First-principles data

[HISS] C dangling bond back-bonded to three Si atoms near the interface of SiO2 on the polar (0001) and (000-1) faces of 4H-SiC, 0.8 Å into the 4H-SiC from interface 2, the C face, (000-1), of 4H-SiC against SiO2, total charge 0, reaction: C-H + NH3 → C-NH2 + H2 (remark: one path at one site in one model; an end point may not be fully relaxed; not checked against measurements): energy of the initial state relative to the neutral passivated site alone and NH3 in the gas = 0.31 eV, energy of the transition state relative to the neutral passivated site alone and NH3 in the gas = 5.53 eV, energy of the final state relative to the neutral passivated site alone and NH3 in the gas = 2.06 eV